Relaxed structures from a DFT study of an O vacancy holding one H in amorphous In-Si oxide (In:Si = 14:1)

They can include metastable forms and reference structures, such as a clean host or a free molecule. Learned potentials proposed many of the starting structures, and made any amorphous part.

A periodic cell (HIn56O91Si4, charge +1), relaxed in HSE06:
152
Lattice="12.5708 0 0 0 12.5708 0 0 0 12.5708" pbc="T T T"
In 0.105 4.844 0.142
O 10.658 5.375 0.077
In 8.468 4.96 0.234
O 12.053 10.611 0.264
O 11.164 7.929 0.357
O 1.197 0.377 0.454
In 2.88 6.349 0.829
In 5.059 3.376 0.879
O 7.731 0.932 1.075
O 1.986 4.408 1.091
Si 10.82 6.588 1.169
H 3.427 7.976 1.213
O 6.407 7.285 1.334
In 11.797 1.158 1.378
O 4.316 10.726 1.352
In 2.964 12.394 1.442
In 6.434 11.949 1.486
O 3.397 2.039 1.613
O 4.629 5.322 1.63
O 1.187 8.936 1.627
O 9.37 6.771 1.846
In 8.312 8.665 1.863
O 8.57 4.214 2.114
O 12.055 6.041 2.062
In 11.86 10.235 2.243
Si 5.626 6.346 2.42
O 6.909 10.12 2.465
O 6.054 2.709 2.559
O 10.284 2.021 2.695
O 0.491 2.234 2.694
In 8.174 2.228 2.7
O 10.009 9.552 2.768
In 4.879 9.397 2.858
In 2.264 3.383 3
O 11.845 12.224 3.002
Si 1.664 8.726 3.155
O 4.704 7.348 3.312
O 5.57 12.223 3.369
O 2.556 12.278 3.396
O 6.5 5.535 3.518
In 8.643 5.613 3.709
O 1.799 7.144 3.686
O 2.975 9.476 3.739
In 11.501 3.248 3.841
O 8.175 7.745 3.933
O 0.335 9.349 3.886
O 8.387 0.202 4.04
O 3.697 4.428 4.14
In 12.457 6.266 4.085
In 0.846 0.594 4.207
In 5.699 3.732 4.392
O 0.784 4.395 4.38
In 4.092 0.58 4.521
O 10.61 5.039 4.454
In 7.059 11.069 4.511
In 10.377 0.022 4.712
In 9.885 8.949 4.741
O 2.391 2.018 4.785
O 7.853 3.162 4.811
In 3.485 6.411 4.869
O 5.525 9.599 4.889
O 11.725 1.672 5.204
O 11.362 7.525 5.304
O 10.884 10.695 5.394
O 5.379 1.89 5.467
In 6.859 7.839 5.602
In 7.581 1.272 5.748
O 8.214 9.72 5.724
In 3.725 9.929 5.847
O 8.316 5.964 5.933
In 0.231 9.967 5.851
O 0.911 11.955 5.922
In 2.014 3.645 6.069
O 4.965 7.131 6.171
O 3.745 12.035 6.308
O 6.702 12.071 6.292
In 10.406 6.068 6.537
O 2.036 9.037 6.464
O 9.525 0.923 6.608
O 5.788 4.322 6.57
O 2.859 5.414 6.631
In 7.91 4.092 6.854
In 11.133 2.205 7.228
O 0.318 3.624 7.341
In 2.012 0.34 7.428
O 10.035 4.097 7.361
In 5.147 2.428 7.499
O 2.906 2.3 7.568
O 9.78 7.862 7.627
O 7.287 2.093 7.749
O 6.989 8.296 7.672
In 4.628 5.739 7.766
In 8.566 9.801 7.832
In 5.383 11.768 7.817
O 12.388 9.619 7.882
O 12.183 6.054 8.014
O 4.292 10.005 8.03
O 12.554 0.93 8.101
O 9.877 11.302 8.362
In 11.91 11.551 8.444
In 2.032 9.305 8.548
Si 0.25 4.668 8.584
In 8.664 0.424 8.67
O 3.443 7.493 8.769
O 4.659 0.809 8.921
O 7.917 4.757 8.919
In 11.494 7.941 8.928
In 5.314 8.466 8.941
O 7.125 11.314 8.907
O 1.794 11.412 8.902
In 8.113 6.933 8.987
O 4.78 3.899 9.074
O 10.138 1.94 9.312
O 1.742 4.781 9.331
O 6.001 6.52 9.479
In 2.948 2.986 9.596
In 9.87 4.266 9.647
O 11.934 3.979 9.787
O 0.89 8.056 9.848
O 8.332 8.909 9.845
O 10.048 6.473 9.899
In 6.616 3.794 10.248
In 2.321 6.602 10.268
O 12.112 12.167 10.441
O 1.585 1.687 10.477
In 11.938 1.769 10.502
O 11.149 9.281 10.608
O 6.854 1.794 10.732
O 8.829 12.122 10.839
In 7.43 10.472 10.926
In 5.1 0.782 10.963
O 5.553 8.999 11.011
In 1.551 11.962 10.997
O 8.866 3.502 11.35
In 9.584 8.063 11.406
O 2.161 9.922 11.394
O 4.006 2.639 11.581
O 3.897 6.287 11.567
In 10.578 11.231 11.563
O 7.998 6.666 11.683
In 5.905 6.772 11.715
In 8.651 1.426 11.842
O 3.5 12.296 11.807
In 4.157 10.221 11.93
In 0.389 8.798 12
O 6.036 11.649 11.978
O 1.132 6.572 12.098
O 6.333 4.543 12.168
O 10.654 0.87 12.267
O 12.556 2.836 12.369
In 2.043 2.31 12.533
O 8.661 9.647 12.541
